rearranged OH-terminated amorphous Al₂O₃ after adsorption of 3.6 HCl/nm², removal of one surface atom as H2O(g), surface area of 1.11 nm² per cell by HSE06//r2SCAN+rVV10 (remark: not checked against measurements; a rebuilt layer, which a real surface needn't reach; an upper bound; one patch of a glass that a learned potential made) → energy required for removal at the least strongly held site found, any ligands being taken from the surface 0.94 eV
GeSi₃ (space group P-4m2, no. 115), point defect Ba_Ge, alloy with ordered site occupancies by DD-RSH-CAM (remark: this method missed its lab check on levels) → full width at half maximum of the emission band at 300 K for hole capture at charge -1 0.16 eV
hydroxylated monoclinic ZrO2(-111), with 4.5 bridging OH per nm², full inhibitor layer of acetylacetone (enol) (bound by Hacac + OH* → C5H7O2* + H2O), 1.33 nm² cell, 3.0 molecules per nm² by r2SCAN+rVV10 → slab HOMO energy vs. vacuum -4.96 eV, lowest unoccupied level of the slab relative to vacuum -1.75 eV
C vacancy near the interface of SiO2 on 4H-SiC(11-20), 6.8 Å past interface 2 into 4H-SiC, position bonded to 4 silicon atoms by DFT-HSE06 (remark: one site in one model) → net spin magnetic moment in charge state -2 0.00 Bohr magnetons, closest Si–Si distance across the vacancy at charge -2 2.46 angstrom